First-principles data

When a (100)-oriented surface of TiZrPbSrO₆ in I4̄ (film thickness 5.7 Å) is calculated with DFT (PBE), the surface energy γ is 0.7 J/m².